Calculated properties

Calculations on the (11-20) surface plane of Ga3NAs2 (P3m1) (3.7 Å thick) with PBEsol+D3(BJ) yield a valence band maximum below the vacuum level of 5.57 eV.
Calculations on the (010) surface plane of ordered In0.5Ga0.5N (Cm) (10.1 Å thick) with LDA yield a valence band maximum below the vacuum level of 5.88 eV.